DFT results

When the InxGa1−xAs (x = 0.25)/Al0.125Ga0.875As0.75P0.25 heterojunction on GaAs(001) is calculated with HSE06 + SOC, the electron barrier from the first layer into the second is 0.449 eV, the hole barrier from the first layer into the second is 0.254 eV, the calculated first layer's gap is 0.950 eV and the calculated second layer's gap is 1.65 eV. When the CaxPb1−xHfO3 (x = 0.5)/SrZrxHf1−xO3 (x = 0.75) heterojunction on KTa0.25Nb0.75O3(001) is calculated with a dielectric-dependent hybrid + SOC (remark: this method failed a lab check: barrier for electrons), the electron barrier from the first layer into the second is 0.0988 eV. When the In0.625Ga0.375As0.375Sb0.625/In0.625Al0.3125Ga0.0625Sb heterojunction on In0.375Al0.625Sb(001) is calculated with HSE06 + SOC (remark: a layer has next to no gap), the electron barrier from the first layer into the second is 0.730 eV, the hole barrier from the first layer into the second is -0.0203 eV, the calculated first layer's gap is -0.0349 eV and the calculated second layer's gap is 0.675 eV. When Ge/Si0.625Ge0.375 on Si0.3125Ge0.6875(001) is calculated with HSE06 + SOC, the electron barrier from the first layer into the second is -0.404 eV, the hole barrier from the first layer into the second is 0.510 eV, the calculated first layer's gap is 0.699 eV and the calculated second layer's gap is 0.805 eV.